According to r2SCAN, contact part, FeLiGe (P21/m) (element: Fe) has a Fe contact hyperfine field Bc of 11.4 T.